Computed values

formula	system	theory	remark	out-of-plane IR intensity per cell [km/mol]
α-cristobalite SiO2(101) with a single-silanol density of 4.9 nm⁻²	band of the antisymmetric N-H stretch of weakly hydrogen-bonded NH2 bonded to N (one mode per cell) at the reacting site after the step O-MoCl4* + N2H4 → O-MoCl3(NHNH2)* + HCl (earlier: MoCl5 binds at O-H and loses Cl as HCl), slab model with a cell area of 1.6 nm²	r2SCAN+rVV10	not checked against measurements; the product may have lower forms	0.9